Computed values

Q: What does vdW-DF3-opt1 give for BeNaP [P4/nmm, no. 129]?
A: The calculated energy gap is 1.57 eV.

Q: What does HSE06 hybrid DFT give for K2LaBiSe4 [P2/m]?
A: The calculated energy gap is 2.44 eV.

Task: estimate the HSE06 hybrid DFT result for Ga2Au2Y [P4/nmm, no. 129].
Answer: calculated energy gap 0.00 eV

Q: What does r2SCAN meta-GGA give for MgTe [Cmc2_1, no. 36]?
A: The calculated energy gap is 3.16 eV.
Experiment gives MgTe (phase not stated) a band gap of 3.5 eV (approximate value).

Q: What does DFT (PBEsol) give for an AlCa2Sr(110) slab [P4/mmm, no. 123] (10.7 Å thick film)?
A: The calculated energy gap is 0.00 eV.

Q: What does DFT-LDA give for Sn4CdHg3Se8 [R3m]?
A: The calculated energy gap is 0.52 eV.

Q: What does HSE06 hybrid DFT give for a (101)-oriented film of RbIF (about 8 Å thick, orientation given in the ordered crystal's axes, with potassium in place of the outermost rubidium)?
A: The calculated energy gap is 2.60 eV.

Q: What does r2SCAN meta-GGA give for a Fe3N2(001) slab [Pnma, no. 62] (16.5 Å thick film)?
A: The calculated energy gap is 0.00 eV.

Task: estimate the r²SCAN+SOC result for a TiZr2C2(010) slab [C2/m, no. 12] (7.0 Å thick film).
Answer: calculated energy gap 0.00 eV

Task: estimate the r²SCAN0 result for Ti3MnO8 [Cm].
Answer: calculated energy gap 3.71 eV

Task: estimate the HSE12s result for InAuSr [Pnma, no. 62].
Answer: calculated energy gap 0.00 eV

Q: What does HSE12s give for HgRhIr2La2 [C2/m, no. 12]?
A: The calculated energy gap is 0.00 eV.

Q: What does HISS give for an AlIn2(001) slab [C2/c, no. 15] (11.1 Å thick film)?
A: The calculated energy gap is 0.00 eV.

Task: estimate the r²SCAN+D3(BJ)-ATM result for Sn4ZrS10 [C2/m, no. 12].
Answer: calculated energy gap 1.13 eV

Q: What does DFT (PBEsol) give for a NbHf4N5(001) slab [I4/m, no. 87] (4.5 Å thick film)?
A: The calculated energy gap is 0.00 eV.

Q: What does HISS give for a Rh3Ru(0001) slab [P6_3/mmc, no. 194] (6.5 Å thick film)?
A: The calculated energy gap is 0.00 eV.